Calculations on the band of the O-H stretch of hydrogen-bonded OH bonded to Si (one mode per cell) at the reacting site after the step O-H* + Hf(MeCp)2Me(OMe) → O-Hf(MeCp)Me(OMe)* + MeCpH on (101) surface of α-cristobalite SiO₂ with 4.9 Q³ silanols/nm² (1.6 nm² supercell) with PBEsol (remark: not checked against measurements; the product may have lower forms; rough, from few k-points) yield an infrared intensity per cell, sum of the two in-plane polarizations of 1600 km/mol.
With rev-vdW-DF2, we obtain for the band of the bend of GeH bonded to three Si (2 modes per cell) at the reacting site before the step Cl* + H* → HCl(g) (at the two atoms of one dimer (Si-Cl and Ge-H)) on Si(001)-2×1 without spectator adsorbates (2.4 nm² supercell) (remark: not checked against measurements) an I_IR per cell (E ⊥ surface) of 5.1 km/mol.